Calculated properties

Hf$_{4}$InPC$_{2}$ (P$\bar{6}$m2); HSE06 hybrid DFT; enthalpy of formation -1.0 eV per atom
YRuCu (Imma); PET-OMat-S (machine-learned potential); enthalpy of formation -0.3 eV per atom
BaInAlTe$_{4}$ (P4/nbm); MACE-MPA-0 (machine-learned potential); enthalpy of formation -0.9 eV per atom
RbLiMgO2 (C2/m); vdW-DF-cx (remark: doubtful: it includes the strain energy of another functional's geometry); enthalpy of formation -2.1 eV per atom
CdCuSi (F$\bar{4}$3m); SCAN+rVV10; enthalpy of formation 0.3 eV per atom
BeZnSe$_{2}$ (I$\bar{4}$2d); DFT (PBEsol); enthalpy of formation -0.7 eV per atom
Cs4TeSe (P4/mmm); DFT (PBEsol); enthalpy of formation -1.1 eV per atom
Ga$_{4}$NP$_{3}$ (P3m1); r²SCAN+rVV10; enthalpy of formation -0.4 eV per atom
CuAu-type silver indium sulfide; DFT (PBEsol); enthalpy of formation -0.4 eV per atom
CuInGa4O8 (F-43m); HSE06 hybrid DFT (remark: doubtful: it includes the strain energy of another functional's geometry); enthalpy of formation -1.7 eV per atom
RbAgSe (P4/nmm); DFT (PBEsol); enthalpy of formation -0.6 eV per atom
LaY$_{3}$Rh$_{4}$ (Cm); MACE-MPA-0 (machine-learned potential); enthalpy of formation -0.8 eV per atom